DFT (PBEsol) gives a (100) slab of magnesium metagermanate in C2/m, monoclinic (16.0 Å film) an electron affinity χ of 4.52 eV.

HSEsol predicts that a (111) slab of cuprite-type disilver oxide (5.4 Å film) has an electron affinity χ of 4.41 eV.

PBE+D3(BJ) gives a free-standing 2D crystal of Bi2Te2Se in R3m, rhombohedral (1 layer) (remark: doubtful) an electron affinity χ of 4.74 eV.

DFT (PBEsol) predicts that a (11-20) slab of barium monosulfide in P6_3/mmc, hexagonal (10.9 Å film) has an electron affinity χ of 2.30 eV. In the lab, BaS (cubic, Fm-3m) shows an electron affinity of 0.84 eV (800 K).

r2SCAN+rVV10 gives a (010) slab of TaVO5 in P2_1/m, monoclinic (7.5 Å film) an electron affinity χ of 4.94 eV.

DFT (PBEsol) gives a (100) slab of monoclinic AlGaO3 (20.9 Å film) an electron affinity χ of 4.32 eV.

rev-vdW-DF2 predicts that a free-standing 2D crystal of PbSnO2 in P4mm, tetragonal (2 layers) (remark: doubtful) has an electron affinity χ of 4.52 eV.

HSEsol gives a free-standing 2D crystal of InGaS2 an electron affinity χ of 3.99 eV.

r2SCAN meta-GGA predicts that the (110) surface of cristobalite-like GeSe2 in I-42d (6.1 Å film) has an electron affinity χ of 4.30 eV.

DFT (PBE) predicts that a (110) slab of rutile-type silicon(IV) oxide (8.9 Å film) has an electron affinity χ of 4.13 eV. Measurements on SiO2 (amorphous) find an electron affinity of 0.9 eV (300 K, approximate).

PBE0@PBE gives a free-standing 2D crystal of indium(II) sulfide in P-6m2, hexagonal (1 layer) an electron affinity χ of 3.88 eV.

HSE06@PBE predicts that a (110) slab of zinc blende aluminium nitride (9.2 Å film) has an electron affinity χ of 2.58 eV. In experiments on AlN (phase not stated), the electron affinity is 1.9 eV (clean surface, approximate).

DFT (PBEsol) gives a (11-20) slab of CdHgZn3S5 in R3m, rhombohedral (3.9 Å film) an electron affinity χ of 3.70 eV.

r2SCAN+D3(BJ) gives a free-standing 2D crystal of ZrSn2S6 in C2/m, monoclinic (2 layers) an electron affinity χ of 5.68 eV.

DFT-LDA predicts that a free-standing 2D crystal of MnZnBr4 in P2/m, monoclinic (2 layers) has an electron affinity χ of 4.92 eV.

RPBE gives a (001) slab of karrooite (magnesium dititanate) in Cmcm, orthorhombic (15.2 Å film) an electron affinity χ of 3.55 eV.